formula & symmetry & system & theory & result \\
\hline
W₃V & #63 & - & MACE-MPA-0 (machine-learned potential) & heat of formation -0.07 eV atom⁻¹ \\
TaV₂MoS₆ & #146 & 5 GPa & DFT (r2SCAN) & wavenumber of the lowest-lying optical phonon at the Brillouin zone centre (negative if imaginary) 66.39 cm^-1 \\
CaFe2O4-type SrIn₂O₄ & - & (010)-plane biaxial strain: -3% & r²SCAN+D3(BJ) & ⟨ε∞⟩ 4.176; directionally averaged long-wavelength refractive index 2.044 \\
Co₂NiPt₃Cu₆ & #12 & - & hybrid DFT (HSE06) & heat of formation -0.12 eV atom⁻¹ \\